With r2SCAN+SOC, we obtain for Lu$_{8}$O$_{8}$H$_{7}$F (R3m, No. 160) (at 15 GPa) an average volume per atom of 11 Å³ per atom. Calculations on C10H8BCl2N2 (P-1) with r2SCAN0 yield a calculated band gap E$_{g}$ of 1.0 eV. With r2SCAN, we obtain for InNi$_{4}$ (Imma, No. 74) an average volume per atom of 12 Å³ per atom. With TM, we obtain for TiSe$_{2}$ (Pa$\bar{3}$, No. 205) a DOS near E$_{F}$ (about ±0.4 eV) of 0.868 states/eV per atom.